Relaxed structures from a DFT study of Ru substituting for Co at the Σ9 (221)[1-10] symmetric tilt grain boundary in fluorite CoSi2

They can include metastable forms and reference structures, such as a clean host or a free molecule. Learned potentials proposed many of the starting structures, and made any amorphous part.

A slab (Co83RuSi168), relaxed in r2SCAN with the first 42 atoms held:
252
Lattice="11.276 0 0 0 11.276 0 0 0 37.57" pbc="T T F"
Si 0.838 6.887 16.794
Si 4.597 6.887 16.794
Si 8.356 6.887 16.794
Si 2.748 1.218 16.913
Si 6.507 1.218 16.913
Si 10.266 1.218 16.913
Co 0.875 2.453 17.428
Co 4.633 2.453 17.428
Co 8.392 2.453 17.428
Si 2.754 3.601 17.701
Si 6.513 3.601 17.701
Si 10.271 3.601 17.701
Si 0.875 9.292 17.97
Si 4.634 9.292 17.97
Si 8.392 9.292 17.97
Co 2.731 10.625 18.199
Co 6.49 10.625 18.199
Co 10.249 10.625 18.199
Si 0.838 0.519 18.541
Si 4.596 0.519 18.541
Si 8.355 0.519 18.541
Si 1.045 6.157 19.025
Si 4.804 6.157 19.025
Si 8.562 6.157 19.025
Co 2.91 4.987 19.367
Co 6.669 4.987 19.367
Co 10.427 4.987 19.367
Si 1.008 3.654 19.596
Si 4.766 3.654 19.596
Si 8.525 3.654 19.596
Si 2.888 9.239 19.865
Si 6.646 9.239 19.865
Si 10.405 9.239 19.865
Co 1.008 8.091 20.138
Co 4.767 8.091 20.138
Co 8.525 8.091 20.138
Si 2.893 6.856 20.653
Si 6.652 6.856 20.653
Si 10.41 6.856 20.653
Si 1.044 1.249 20.772
Si 4.803 1.249 20.772
Si 8.562 1.249 20.772
Si 2.748 5.024 6.491
Si 6.506 5.024 6.491
Si 10.265 5.024 6.491
Co 0.867 6.328 6.803
Co 4.626 6.328 6.803
Co 8.385 6.328 6.803
Si 2.747 7.515 7.316
Si 6.506 7.515 7.316
Si 10.264 7.515 7.316
Si 0.867 1.932 7.374
Si 4.626 1.932 7.374
Si 8.385 1.932 7.374
Co 2.746 3.15 7.702
Co 6.505 3.15 7.702
Co 10.263 3.15 7.702
Si 0.867 4.426 8.098
Si 4.625 4.426 8.098
Si 8.384 4.425 8.098
Si 2.746 10.045 8.156
Si 6.505 10.045 8.156
Si 10.263 10.045 8.156
Co 0.866 11.248 8.527
Co 4.625 11.248 8.527
Co 8.383 11.248 8.527
Si 2.746 1.25 8.993
Si 6.504 1.25 8.993
Si 10.263 1.25 8.993
Si 0.868 6.908 9.007
Si 4.627 6.908 9.007
Si 8.386 6.908 9.007
Co 2.748 8.148 9.487
Co 6.506 8.148 9.487
Co 10.265 8.148 9.487
Si 2.745 3.777 9.894
Si 6.504 3.777 9.894
Si 10.263 3.777 9.894
Si 0.867 9.398 9.897
Si 4.625 9.398 9.897
Si 8.384 9.398 9.897
Co 0.865 5.031 10.329
Co 4.624 5.031 10.329
Co 8.383 5.031 10.329
Si 0.864 0.62 10.741
Si 4.622 0.62 10.741
Si 8.381 0.62 10.741
Si 2.744 6.264 10.802
Si 6.502 6.264 10.802
Si 10.261 6.264 10.802
Co 2.742 1.88 11.198
Co 6.5 1.88 11.198
Co 10.259 1.88 11.198
Si 0.861 3.137 11.652
Si 4.62 3.137 11.652
Si 8.379 3.137 11.652
Si 2.74 8.77 11.698
Si 6.499 8.77 11.698
Si 10.258 8.77 11.698
Co 0.862 10.028 12.105
Co 4.62 10.028 12.105
Co 8.379 10.028 12.105
Si 2.741 0.001 12.517
Si 6.499 0.001 12.517
Si 10.258 0.001 12.517
Si 0.86 5.641 12.553
Si 4.619 5.641 12.553
Si 8.377 5.641 12.553
Co 2.739 6.886 13.026
Co 6.497 6.886 13.026
Co 10.256 6.886 13.025
Si 2.738 2.519 13.41
Si 6.497 2.519 13.41
Si 10.255 2.519 13.41
Si 0.857 8.155 13.439
Si 4.616 8.155 13.439
Si 8.374 8.155 13.439
Co 0.857 3.772 13.886
Co 4.615 3.772 13.886
Co 8.374 3.772 13.886
Si 0.859 10.637 14.316
Si 4.618 10.637 14.316
Si 8.376 10.637 14.316
Si 2.734 5.017 14.365
Si 6.493 5.017 14.365
Si 10.251 5.017 14.365
Co 2.738 0.627 14.717
Co 6.497 0.627 14.717
Co 10.255 0.627 14.717
Si 0.858 1.861 15.167
Si 4.617 1.861 15.167
Si 8.375 1.861 15.167
Si 2.726 7.503 15.214
Si 6.485 7.503 15.214
Si 10.244 7.503 15.214
Co 0.851 8.762 15.686
Co 4.61 8.762 15.686
Co 8.369 8.763 15.686
Si 2.732 10.016 16.049
Si 6.491 10.016 16.049
Si 10.25 10.016 16.049
Si 0.854 4.34 16.06
Si 4.613 4.34 16.06
Si 8.372 4.34 16.06
Co 2.722 5.63 16.668
Co 6.481 5.629 16.668
Co 10.239 5.629 16.668
Co 2.921 11.268 20.898
Co 6.68 11.267 20.896
Co 10.439 11.267 20.898
Si 2.909 4.377 21.517
Si 6.668 4.377 21.517
Si 10.428 4.378 21.517
Si 1.031 9.978 21.508
Si 4.79 9.978 21.505
Si 8.549 9.978 21.505
Co 1.033 3.124 21.882
Co 4.791 3.124 21.88
Co 8.551 3.124 21.88
Si 6.677 1.866 22.349
Si 2.917 1.864 22.355
Si 10.436 1.864 22.355
Si 1.027 7.501 22.4
Si 4.785 7.498 22.399
Si 8.546 7.498 22.399
Co 2.906 6.265 22.849
Co 6.666 6.265 22.847
Co 10.426 6.265 22.849
Si 4.788 5 23.249
Si 8.548 5 23.248
Si 2.913 10.656 23.202
Si 6.673 10.655 23.199
Si 10.433 10.656 23.202
Si 1.03 4.999 23.252
Co 1.036 9.413 23.684
Co 4.793 9.41 23.678
Co 8.554 9.41 23.678
Si 1.038 2.515 24.13
Si 4.794 2.516 24.126
Si 8.557 2.515 24.126
Si 2.913 8.159 24.154
Si 6.673 8.158 24.152
Si 10.433 8.159 24.154
Co 2.916 1.246 24.544
Co 6.676 1.248 24.535
Co 10.436 1.246 24.544
Si 1.038 0.001 25.029
Si 4.797 0.003 25.011
Si 8.555 0.003 25.01
Si 6.676 5.636 25.046
Si 2.916 5.639 25.05
Si 10.436 5.639 25.05
Co 1.039 4.388 25.464
Co 4.796 4.39 25.458
Co 8.558 4.39 25.458
Si 2.919 3.129 25.874
Si 6.678 3.131 25.862
Si 10.437 3.129 25.874
Si 1.04 8.785 25.922
Si 4.8 8.775 25.911
Si 8.556 8.774 25.91
Co 2.921 7.523 26.365
Co 6.679 7.515 26.362
Co 10.437 7.523 26.364
Si 2.92 0.627 26.773
Si 6.68 0.624 26.756
Si 10.44 0.627 26.772
Si 1.042 6.261 26.818
Si 4.799 6.258 26.821
Si 8.56 6.258 26.821
Co 4.803 10.668 27.233
Co 8.56 10.668 27.231
Co 1.044 10.679 27.269
Si 1.044 3.751 27.674
Si 4.804 3.757 27.662
Si 8.56 3.756 27.661
Si 2.924 9.419 27.675
Si 6.682 9.412 27.664
Si 10.441 9.418 27.675
Co 2.925 2.503 28.09
Co 6.684 2.504 28.068
Co 10.441 2.502 28.09
Si 1.046 1.269 28.615
Si 4.811 1.262 28.565
Si 8.556 1.262 28.564
Si 2.927 6.886 28.566
Si 6.682 6.876 28.563
Si 10.437 6.886 28.565
Co 1.044 5.615 29.028
Co 4.804 5.602 29.035
Co 8.56 5.602 29.034
Si 2.922 4.415 29.402
Si 6.682 4.399 29.407
Si 10.443 4.415 29.4
Si 1.044 10.07 29.51
Si 4.812 10.058 29.459
Si 8.554 10.057 29.458
Co 6.682 8.773 29.85
Co 2.928 8.781 29.858
Co 10.436 8.78 29.858
Si 6.684 1.882 30.242
Si 1.045 7.568 30.182
Si 4.806 7.561 30.187
Si 8.56 7.561 30.187
Si 2.996 1.919 30.263
Si 10.37 1.917 30.262
Co 4.828 0.679 30.781
Co 8.539 0.678 30.781
Ru 1.044 0.739 30.976
Si 2.995 10.608 31.116
Si 6.684 10.632 31.077
Si 10.371 10.605 31.118

A slab (Co83RuSi168), relaxed in r2SCAN with the first 42 atoms held:
252
Lattice="11.276 0 0 0 11.276 0 0 0 37.57" pbc="T T F"
Si 0.838 6.887 16.794
Si 4.597 6.887 16.794
Si 8.356 6.887 16.794
Si 2.748 1.218 16.913
Si 6.507 1.218 16.913
Si 10.266 1.218 16.913
Co 0.875 2.453 17.428
Co 4.633 2.453 17.428
Co 8.392 2.453 17.428
Si 2.754 3.601 17.701
Si 6.513 3.601 17.701
Si 10.271 3.601 17.701
Si 0.875 9.292 17.97
Si 4.634 9.292 17.97
Si 8.392 9.292 17.97
Co 2.731 10.625 18.199
Co 6.49 10.625 18.199
Co 10.249 10.625 18.199
Si 0.838 0.519 18.541
Si 4.596 0.519 18.541
Si 8.355 0.519 18.541
Si 1.045 6.157 19.025
Si 4.804 6.157 19.025
Si 8.562 6.157 19.025
Co 2.91 4.987 19.367
Co 6.669 4.987 19.367
Co 10.427 4.987 19.367
Si 1.008 3.654 19.596
Si 4.766 3.654 19.596
Si 8.525 3.654 19.596
Si 2.888 9.239 19.865
Si 6.646 9.239 19.865
Si 10.405 9.239 19.865
Co 1.008 8.091 20.138
Co 4.767 8.091 20.138
Co 8.525 8.091 20.138
Si 2.893 6.856 20.653
Si 6.652 6.856 20.653
Si 10.41 6.856 20.653
Si 1.044 1.249 20.772
Si 4.803 1.249 20.772
Si 8.562 1.249 20.772
Si 2.747 5.025 6.491
Si 6.505 5.025 6.491
Si 10.264 5.025 6.491
Co 0.867 6.329 6.803
Co 4.625 6.329 6.803
Co 8.384 6.329 6.803
Si 2.747 7.516 7.316
Si 6.505 7.516 7.316
Si 10.264 7.515 7.316
Si 0.867 1.933 7.373
Si 4.625 1.933 7.373
Si 8.384 1.933 7.373
Co 2.745 3.15 7.701
Co 6.504 3.15 7.701
Co 10.262 3.15 7.701
Si 0.866 4.426 8.098
Si 4.625 4.426 8.098
Si 8.383 4.426 8.098
Si 2.745 10.046 8.156
Si 6.504 10.046 8.156
Si 10.263 10.046 8.156
Co 0.865 11.249 8.527
Co 4.624 11.249 8.527
Co 8.383 11.249 8.527
Si 2.745 1.251 8.993
Si 6.504 1.252 8.993
Si 10.262 1.251 8.993
Si 0.868 6.909 9.007
Si 4.627 6.909 9.007
Si 8.385 6.909 9.007
Co 2.747 8.149 9.487
Co 6.506 8.149 9.487
Co 10.264 8.149 9.487
Si 2.745 3.778 9.894
Si 6.503 3.778 9.894
Si 10.262 3.778 9.894
Si 0.866 9.399 9.897
Si 4.625 9.399 9.897
Si 8.383 9.399 9.897
Co 0.865 5.032 10.329
Co 4.623 5.032 10.329
Co 8.382 5.032 10.329
Si 0.863 0.621 10.741
Si 4.622 0.621 10.741
Si 8.38 0.621 10.741
Si 2.743 6.265 10.802
Si 6.502 6.265 10.802
Si 10.26 6.265 10.802
Co 2.741 1.881 11.198
Co 6.5 1.881 11.198
Co 10.258 1.881 11.198
Si 0.861 3.138 11.652
Si 4.619 3.138 11.652
Si 8.378 3.138 11.652
Si 2.74 8.77 11.698
Si 6.499 8.77 11.698
Si 10.257 8.77 11.698
Co 0.861 10.029 12.105
Co 4.62 10.029 12.105
Co 8.378 10.029 12.105
Si 2.74 0.002 12.517
Si 6.499 0.002 12.517
Si 10.258 0.002 12.517
Si 0.86 5.642 12.553
Si 4.618 5.642 12.553
Si 8.377 5.642 12.553
Co 2.738 6.887 13.026
Co 6.497 6.887 13.026
Co 10.255 6.887 13.025
Si 2.738 2.52 13.41
Si 6.496 2.52 13.41
Si 10.255 2.52 13.41
Si 0.857 8.156 13.439
Si 4.615 8.156 13.439
Si 8.374 8.156 13.439
Co 0.856 3.772 13.886
Co 4.615 3.772 13.886
Co 8.373 3.772 13.886
Si 0.859 10.638 14.316
Si 4.617 10.638 14.316
Si 8.376 10.638 14.316
Si 2.734 5.018 14.365
Si 6.492 5.018 14.365
Si 10.251 5.018 14.365
Co 2.738 0.627 14.717
Co 6.496 0.627 14.717
Co 10.255 0.627 14.717
Si 0.858 1.861 15.167
Si 4.616 1.861 15.167
Si 8.375 1.861 15.167
Si 2.726 7.503 15.214
Si 6.485 7.503 15.214
Si 10.244 7.503 15.214
Co 0.851 8.763 15.686
Co 4.61 8.763 15.686
Co 8.369 8.763 15.686
Si 2.732 10.016 16.049
Si 6.491 10.016 16.049
Si 10.249 10.016 16.049
Si 0.854 4.34 16.06
Si 4.613 4.34 16.06
Si 8.371 4.34 16.06
Co 2.722 5.629 16.668
Co 6.481 5.63 16.668
Co 10.239 5.629 16.667
Co 2.921 11.267 20.898
Co 6.68 11.267 20.898
Co 10.439 11.267 20.898
Si 2.909 4.379 21.518
Si 6.668 4.379 21.517
Si 10.428 4.379 21.518
Si 1.031 9.976 21.508
Si 4.789 9.977 21.506
Si 8.549 9.977 21.507
Co 1.033 3.126 21.88
Co 4.791 3.126 21.879
Co 8.551 3.126 21.879
Si 2.917 1.866 22.35
Si 6.676 1.866 22.348
Si 10.435 1.865 22.351
Si 1.027 7.5 22.401
Si 4.785 7.501 22.399
Si 8.544 7.501 22.399
Co 2.909 6.266 22.85
Co 6.666 6.267 22.848
Co 10.422 6.266 22.85
Si 4.789 5.001 23.247
Si 8.546 5.001 23.247
Si 2.913 10.655 23.2
Si 6.672 10.652 23.2
Si 10.431 10.655 23.201
Si 1.029 5.003 23.25
Co 1.034 9.411 23.683
Co 4.792 9.41 23.681
Co 8.554 9.41 23.682
Si 1.036 2.521 24.126
Si 4.796 2.518 24.124
Si 8.553 2.518 24.125
Si 2.912 8.155 24.165
Si 6.672 8.159 24.154
Si 10.432 8.155 24.165
Co 6.674 1.247 24.535
Co 2.915 1.25 24.538
Co 10.433 1.251 24.54
Si 1.036 0.005 25.014
Si 4.795 0.004 25.011
Si 8.554 0.005 25.011
Si 6.673 5.643 25.045
Si 2.911 5.644 25.054
Si 10.436 5.645 25.055
Co 1.036 4.399 25.463
Co 4.794 4.396 25.458
Co 8.555 4.397 25.459
Si 2.918 3.137 25.864
Si 6.675 3.136 25.855
Si 10.433 3.137 25.866
Si 1.037 8.769 25.917
Si 4.79 8.774 25.913
Si 8.559 8.775 25.914
Co 2.909 7.512 26.383
Co 6.676 7.521 26.366
Co 10.442 7.512 26.384
Si 2.918 0.62 26.757
Si 6.677 0.623 26.755
Si 10.438 0.621 26.759
Si 4.8 6.26 26.825
Si 8.553 6.259 26.827
Si 1.038 6.242 26.879
Co 1.041 10.663 27.238
Co 4.798 10.668 27.236
Co 8.56 10.669 27.236
Si 1.044 3.71 27.628
Si 4.807 3.764 27.668
Si 8.554 3.765 27.669
Si 2.92 9.418 27.676
Si 6.679 9.419 27.666
Si 10.437 9.418 27.677
Co 2.931 2.497 28.064
Co 6.68 2.507 28.052
Co 10.432 2.499 28.066
Si 1.042 1.272 28.556
Si 4.81 1.267 28.56
Si 8.552 1.269 28.56
Si 2.97 6.919 28.58
Si 6.678 6.914 28.573
Si 10.386 6.919 28.582
Co 4.829 5.623 29.045
Co 8.525 5.623 29.047
Ru 1.039 5.542 29.238
Si 6.677 4.379 29.431
Si 3.055 4.325 29.489
Si 10.298 4.325 29.495
Si 1.041 10.076 29.47
Si 4.803 10.084 29.473
Si 8.553 10.085 29.473
Co 2.932 8.809 29.875
Co 6.678 8.815 29.864
Co 10.423 8.81 29.875
Si 6.679 1.917 30.243
Si 4.817 7.588 30.2
Si 8.538 7.589 30.201
Si 2.921 1.881 30.252
Si 10.44 1.883 30.255
Si 1.039 7.669 30.283
Co 1.042 0.689 30.757
Co 4.811 0.706 30.772
Co 8.547 0.707 30.77
Si 2.926 10.685 31.086
Si 6.679 10.683 31.079
Si 10.433 10.688 31.085
